| crystal | system | method | remark | ²⁹Si a_iso [MHz] | ²⁹Si dipolar hyperfine coupling T (A∥ = a_iso + 2T) [MHz] |
|---|---|---|---|---|---|
| diamond cubic Si | In–Te defect pair (InSi–TeSi), charge 0, spin 1/2, about C3v symmetry, nucleus: Si with 4 Si at 2.35 to 2.36 Å, 3.63 Å from the atom with the most spin, mean of 6 alike | DFT-HSE06 | the cell is far too small for this state; the isotropic part lacks core polarization | -11.1 | -0.52 |